First-principles data

crystal  system  method  quadrupole coupling constant C_Q(²⁷Al) [MHz]  Voronoi spin population of the atom [electrons]
AlN  complex formed by a substitutional Si impurity at the Al site and a substitutional Sc impurity at the Al site (SiAl–ScAl), charge 0, spin 1/2, about C1 symmetry, nucleus: Al with 4 N at 1.87 to 1.94 Å, 2.97 Å from the atom with the most spin  r2SCAN on HSE06 geometries  -3.26  0.098